Compound; Symmetry; Method; Unit-cell edge length a [Å]; Unit-cell edge length b [Å]; c-axis lattice parameter [Å]; Density [g/cm³]; Mean NN distance [Å]; Cell angle beta (conventional cell) [degrees]
CsK4; C2/m; LDA; 21.37; 7.271; 4.540; 1.373; 4.359; 97.32